In3Al2As5 (space group I-4m2), with the lattice vectors of In3Al2P5 | HSE06 hybrid DFT | mean distance to the nearest neighbour 2.465 Å | mean distance from the As site to its 4 nearest neighbours 2.482 Å
SrEuPt2Ge6 (space group Amm2) | MS-PBEl | energy of formation -0.7 eV per atom
MnIrPtAl (space group F-43m) | r2SCAN meta-GGA (remark: without LO-TO splitting) | top optical phonon 289 cm⁻¹
orthorhombic LaYO3 (space group Pnma), +2.4% biaxial strain in the (001) plane | r2SCAN meta-GGA | calculated smallest direct gap 4.973 eV
NbNi2Si2 (space group I4/mmm) | HSE06 hybrid DFT | volume 13 Å³ per atom
Ba2Al3GaO8 (space group P1) | HSE06 hybrid DFT | mean electron mass 0.43 electron masses
La2PtAl3 (space group R-3m), at 2 gigapascals | optB88-vdW | lowest optical phonon at the zone centre (negative if imaginary) 84.07 cm⁻¹
V2CO (space group I41/amd), with the lattice vectors of Ti2CO | r2SCAN meta-GGA | mean distance to the nearest neighbour 2.005 Å | mean distance from the V site to its 6 nearest neighbours 2.160 Å